Within optB88-vdW//rev-vdW-DF2, the reaction Al(dmap)I* → Al(dmap)* + I* on Al/Ni-terminated NiAl(110) (dmap: 1-dimethylamino-2-propoxide) (remark: this method puts whole depositions too far uphill) is found to have a reaction energy (each species adsorbed separately) of 0.43 eV.
the reaction Ru(EtCp)(dmpd)* + O* → Ru(CH3C(CH)CHC(CH2)CH3)(EtCp)* + OH* on Ru(0001) (dmpd: 2,4-dimethylpentadienyl) was studied in RPBE//rev-vdW-DF2 (remark: this method puts whole depositions too far uphill; an adsorbed state has a lower form, perhaps behind a barrier), where its reaction energy (each species adsorbed separately) equals -1.31 eV.
Within rev-vdW-DF2//r²SCAN+rVV10, the reaction O-H* + B2H6 → O-BH2* + BH3* + H2 (with further changes of bonds) on a-SiO2 slab with 4.1 surface OH per nm² (1.45 nm² supercell) (remark: not checked against measurements; one patch of a glass that a learned potential made; the slab has a lower form) is found to have a reaction energy (from the separated reactants to the separated products, with the surface annealed) of -0.18 eV.
The reaction Hf(MeCp)2Me(OMe) → Hf(MeCp)2(OMe)* + Me* (Hf(MeCp)2Me(OMe) = methoxo(methyl)bis(methylcyclopentadienyl)hafnium) at a full inhibitor layer of 3-hexyne (bound by hexyne → C6H9* + ½ H2; 3.4 per nm²) on clean W(110) surface (1.48 nm² supercell) was studied in r²SCAN+rVV10 (remark: not checked against measurements; a product has no bond to the surface, and might desorb), where its reaction energy (from the separated reactants to the adsorbed products) equals 0.57 eV.
The reaction C5H5* + H* → CpH (ligand's removal by adsorbed hydrogen; following CpH → C5H5* + H*) on Ir(111) clean surface (1.02 nm² surface cell) was studied in r²SCAN+rVV10 (remark: not checked against measurements), where its reaction energy (to the separated products) equals 2.95 eV, its reaction energy (to the adsorbed products, before desorption) equals 0.62 eV and its desorption energy of the gaseous product equals 2.33 eV.
Within r²SCAN+rVV10//rev-vdW-DF2, *MoO2Br → *MoO2 + *Br over Mo(110) (remark: this method puts whole depositions too far uphill) is found to have a reaction energy (each species adsorbed separately) of -0.54 eV.
the elementary step acac* + H2O* -> Hacac* + OH* on the Co(0001) surface (Hacac: acetylacetone (enol), acac: acetylacetonate) was studied in rev-vdW-DF2 (remark: not checked against measurements), where its reaction energy (each species adsorbed separately) equals 0.01 eV.
Within RPBE//rev-vdW-DF2, *Ta(CH3)3Cl + *Al(CH3)2Cl2 → *Ta(CH3)4Cl + *Al(CH3)Cl2 on Al-terminated Al3Ta(110) (remark: this method puts whole depositions too far uphill) is found to have a reaction energy (each species adsorbed separately) of 0.87 eV.
the reaction AlCpCl* → AlCl* + (Cp)* on Al/Co-terminated CoAl(110) was studied in r²SCAN+rVV10//rev-vdW-DF2 (remark: this method puts whole depositions too far uphill; the slab's lower magnetic state isn't used), where its reaction energy (each species adsorbed separately) equals 0.28 eV.
Within optB88-vdW//rev-vdW-DF2, the decomposition of adsorbed SiH2I2 to adsorbed SiH2I and adsorbed I on the silicon-terminated (10-11) face of hexagonal MoSi2 (remark: not checked against measurements; the surface itself rearranges) is found to have a reaction energy (each species adsorbed separately) of -1.16 eV.
Within r²SCAN+rVV10, the reaction [C2H5O]* + HfCl4 → Cl* + [C2H5O]HfCl3 at a full inhibitor layer of ethanol (bound by EtOH + OH* → C2H5O* + H2O; 5.9 per nm²), less one molecule per cell, on amorphous HfO2 with 6.7 OH per nm² (1.19 nm² cell) (remark: not checked against measurements; one patch of a glass that a learned potential made; the separated products may be too high) is found to have a reaction energy (from the separated reactants to the separated products) of -0.43 eV.
*CH3NH2 → *CH2NH2 + *H over Rh(111) was studied in optB88-vdW//rev-vdW-DF2 (remark: not checked against measurements), where its reaction energy (each species adsorbed separately) equals -0.01 eV.
The reaction SiH2* → SiH* + H* (decomposition of an adsorbed fragment; the group's H moves to a surface Si atom that is bonded to its site) bridging neighbouring atoms of two dimers in one row (Si and Si) on otherwise clean Si(001)-(2×1) with one subsurface Ge atom directly below the reaction site (2.36 nm² surface cell) was studied in r²SCAN+rVV10 (remark: not checked against measurements; a state with two lone dangling bonds may have a lower, spin-polarized form), where its reaction energy equals 0.28 eV.
SiH2I(a) → SiH2(a) + I(a) on NiSi(111)-Ni/Si was studied in RPBE//rev-vdW-DF2 (remark: not checked against measurements), where its reaction energy (each species adsorbed separately) equals -0.54 eV.
Within rev-vdW-DF2 on r²SCAN+rVV10 geometries, the reaction Si-O + NH3 → Si-NH2 + H-O of one molecule with one Si-O bond in glassy SiO_x at x = 1.75 (Si40O70 structural model) (for one representative 1.61 Å Si–O bond, attacked Si coordinated by 4 O, leaving O by 2 Si, Si–O–Si angle 142°) (remark: the same calculation in r2SCAN+rVV10 missed its lab check on reaction energies; the glass is a bond-switching model) is found to have a reaction energy (from the free gas and the empty glass, negative if favourable) of 1.23 eV.
Within RPBE//rev-vdW-DF2, the reaction SiCl2I2* → SiCl2I* + I* on Ru/Si-terminated CsCl-type RuSi(110) (remark: not checked against measurements) is found to have a reaction energy (each species adsorbed separately) of -1.63 eV.
the reaction Mo(HF)(NH)F* → Mo(NH)F* + HF* on Mo/N-terminated β-Mo2N(001) was studied in rev-vdW-DF2 (remark: this method puts whole depositions too far uphill), where its reaction energy (each species adsorbed separately) equals -0.07 eV.
the reaction Al(C2H5)(Cp)* → Al(C2H5)* + (Cp)* on Al-terminated RuAl(100) was studied in optB88-vdW//rev-vdW-DF2 (remark: this method puts whole depositions too far uphill), where its reaction energy (each species adsorbed separately) equals 0.34 eV.